r²SCAN+rVV10 run on Zr-terminated orthorhombic perovskite-structured SrZrO3(101)/Cu3Au(111) interface (remark: this method failed a lab check: a work of adhesion's change between two substrates) finished: W_sep = 1.20 J m⁻², effective work of adhesion min(W_sep, 2γ_metal) = 1.20 J m⁻², θ_c = 105 deg